Simulation summary

Within a learned potential, on a structure that the potential relaxed and DFT didn't, NdMn6GaGe5 [Cmcm] is found to have a volume of the MLFF-optimized structure without DFT optimization of 14.83 A^3/atom, a formation energy from a machine-learning potential on its own relaxed structure without DFT relaxation of -0.309 eV per atom and a MLP-predicted formation energy with respect to competing phases for a structure relaxed by the MLP only, without DFT of 0.0 meV per atom.
Within a learned potential, on a structure that the potential relaxed and DFT didn't, ScCaON [R3m, #160] is found to have a volume of the MLFF-optimized structure without DFT optimization of 12.54 A^3/atom, a formation energy from a machine-learning potential on its own relaxed structure without DFT relaxation of -2.573 eV per atom and a MLP-predicted formation energy with respect to competing phases for a structure relaxed by the MLP only, without DFT of 138 meV per atom.
Within a learned potential, on a structure that the potential relaxed and DFT didn't, Li₉Ge₂ [Amm2, #38] is found to have a volume of the MLFF-optimized structure without DFT optimization of 16.49 A^3/atom, a formation energy from a machine-learning potential on its own relaxed structure without DFT relaxation of -0.274 eV per atom and a MLP-predicted formation energy with respect to competing phases for a structure relaxed by the MLP only, without DFT of 32 meV per atom.
Nd₃O₁₃H₁₇ [Pm, #6] was studied in a learned potential, on a structure that the potential relaxed and DFT didn't, where its volume of the MLFF-optimized structure without DFT optimization equals 8.58 A^3/atom, its formation energy from a machine-learning potential on its own relaxed structure without DFT relaxation equals -1.739 eV per atom and its MLP-predicted formation energy with respect to competing phases for a structure relaxed by the MLP only, without DFT equals 24 meV per atom.